| Crystal | Case | Functional | Remark | Result |
|---|---|---|---|---|
| amorphous In-Zn-O with In:Zn = 1:3 | O atom (bonded to 1 In and 3 Zn; 2.74 Å from the defect) at interstitial H (charge +1; as a hydroxyl; nearest metals Zn at 2.5 Å, Zn at 2.5 Å, Zn at 2.6 Å, Zn at 2.6 Å and Zn at 2.6 Å) | r2SCAN meta-GGA | such values missed their lab check; a learned potential made the glass; includes a lasting rearrangement of the glass | nuclear quadrupole coupling constant C_Q of ¹⁷O -2.97 MHz; quadrupolar asymmetry 0.35 |
| a-InGaZnO (In:Ga:Zn = 2:3:1) | O atom (bonded to 3 In; 3.90 Å from the defect) at interstitial H (charge -1; as H on metal; nearest metals In at 1.8 Å, Ga at 1.8 Å, Zn at 2.8 Å, Ga at 3.0 Å and In at 3.1 Å) | r2SCAN meta-GGA | not checked against measurements; a learned potential made the glass; usually not the lowest form at this charge; without the cell's charged background, about 0.2 eV higher per unit of positive charge; with the core hole its sign may differ | O 1s BE shift (initial state only) vs. mean O BE of the defect-free film -0.46 eV; initial-state chemical shift of the O 1s XPS binding energy from the same atom's defect-free value -0.02 eV |
| hydroxylated bixbyite In2O3(111) with 3.4 bridging OH/nm² | reaction O-H* + MoO2Cl2 → O-MoO2Cl* + HCl (first ligand exchange), slab model with a 1.78 nm² lateral cell | rev-vdW-DF2//r2SCAN+rVV10 | r2SCAN+rVV10 missed its lab check on barriers | ETS relative to separated reactants -0.92 eV; barrier for the back reaction of the adsorbed products 0.19 eV |
| gas-phase reaction Sb(CF3)3 → Sb(CF3)2 + CF3 | - | ωB97M-V//PBE0-D3(BJ) | - | BDE at 298 K 229.5 kJ mol⁻¹; ΔrG (298 K, 1 bar) 174 kJ mol⁻¹; ΔrG (500 K, 1 bar) 134 kJ mol⁻¹; ΔrG (700 K, 1 bar) 95 kJ mol⁻¹ |
| uncovered (110) face of tungsten | N atom (bonded to C and N, and to W of the surface) of intact adsorbed 1,2,4-triazole, adsorption density 0.88 nm⁻² | RPBE ΔSCF on r2SCAN+rVV10 geometries | not checked against measurements | core-level N 1s binding-energy shift (relative to N bonded to C and N in gaseous triazole, after adding the adsorbate-free surface's work function) -2.26 eV |
| a free-standing (011) film of 12 cation layers cut from non-polar orthorhombic (Pbcn) HfO2 | indexed on a 4.9 × 5.7 × 5.2 Å cell, bare | r2SCAN+rVV10 | this method missed its lab check | percent change in the distance between cation planes 1 and 2 with respect to the bulk (counting inward from each surface and averaging the two) -19.3 %; percent change in the distance between cation planes 2 and 3 with respect to the bulk (counting inward from each surface and averaging the two) 1.4 %; percent change in the distance between cation planes 3 and 4 with respect to the bulk (counting inward from each surface and averaging the two) 3.9 %; percent change in the distance between cation planes 4 and 5 with respect to the bulk (counting inward from each surface and averaging the two) -2.1 %; percent change in the distance between cation planes 5 and 6 with respect to the bulk (counting inward from each surface and averaging the two) -0.8 %; percent change in the distance between cation planes 6 and 7 with respect to the bulk (counting inward from each surface and averaging the two) 1.3 % |
| potassium-doped ZrO2 in the polar Pca2_1 phase, K on 6.25% of cation sites with compensating V_O on 4.69% of O sites | fully relaxed, single Zr30K2O61 SQS | DFT-LDA | not checked against measurements; a more distorted form of the stress-free polar phase is lower | lattice constant a 5.230 angstrom; b-axis lattice constant 5.000 angstrom; lattice parameter c 5.085 angstrom |
| interstitial hydrogen just below the Al/Ni-terminated (110) surface of NiAl | weakest-bound H at 10.0 atoms/nm² (7/cell), most stable subsurface site at depth ≤ 2.15 Å, others still adsorbed | RPBE on rescaled rev-vdW-DF2 geometries | the same calculation in rev-vdW-DF2 missed its lab check on pure metals | energy relative to adsorbed H 0.61 eV |